First-principles data

Pt2 S2 Se1 Te1 (Pm, #6) was studied in LAK (remark: doubtful: it includes the strain energy of another functional's geometry), where its ΔHf equals -0.3 eV per atom.
Within LAK, a 2D sheet of Ga1 In1 S2 (remark: doubtful) is found to have an ionisation energy of 7.0 eV.
Within DFT (PBE), PdRuFe4 (Cmme) (2 + 2 superlattice) (remark: doubtful) is found to have a magnetization M of 1.9 Bohr magnetons per atom.
Ag3 Au3 In2 (P-6m2, #187) was studied in r2SCAN meta-GGA, where its calculated Eg equals 0.0 eV.
Cd2 Mg1 Te4 Zn1 (Cm, #8) was studied in DFT (PBE), where its electron effective mass equals 0.09 m0.
InGa2PSb2 (P3m1) was studied in PBE+D3, where its volume equals 29 A^3/atom.
PtAgCu2 (P4/mmm) was studied in SevenNet-0 (machine-learned potential) (remark: doubtful: it relaxed to a cell whose proportions differ from the given one's by over 8%), where its ΔHf equals 0.0 eV per atom.
Within rev-vdW-DF2, a 2D sheet of Bi1 Sb1 Sn1 Te4 (180°-twisted bilayer with Te directly above non-interfacial Te) is found to have an electron affinity (EA) of 4.5 eV.
Within DFT (PBEsol), As1 Ga3 In3 P5 (Cm, #8) (superlattice with 1/1 periodicity) is found to have a volume of 23 A^3/atom.
Within r2SCAN meta-GGA, La6 Lu1 Sc1 (Pmm2, #25) (superlattice with 1/1 periodicity) is found to have a ΔHf of 0.1 eV per atom.
A 2D sheet of Bi2 S1 Te2 (180°-twisted bilayer, Te-on-S stacking) was studied in r2SCAN+D3(BJ), where its unit-cell parameter a equals 4.245 Å, its mean nearest-neighbor separation equals 3.015 Å, its thickness excluding van der Waals radii equals 17.30 Å and its center-to-center interlayer distance equals 10.26 Å.
Within DFT-LDA, ScGaO3 (P63/mmc) is found to have a calculated Eg of 3.0 eV.
C2 Hf1 Ti1 (P-6m2, #187) was studied in MACE-MPA-0 (machine-learned potential) (remark: doubtful: it relaxed to a cell whose proportions differ from the given one's by over 8%), where its bulk modulus B0 equals 230 GPa.
Rb1 S1 Se1 Yb1 (R3m, #160) was studied in DFT (PBEsol), where its density of electronic states g(E) within roughly 0.4 eV on either side of the Fermi level equals 1.387 states/eV per atom.
Within DFT-LDA, Cd1 Hg1 S2 Se2 Zn2 (P3m1, #156) (superlattice with 1/1 periodicity) (remark: doubtful: it includes the strain energy of another functional's geometry) is found to have a ΔHf of -0.6 eV per atom.
Within r2SCAN meta-GGA, Al4SbAs3 (P3m1) is found to have a harmonic mean of the directional hole effective masses of 0.286 m0.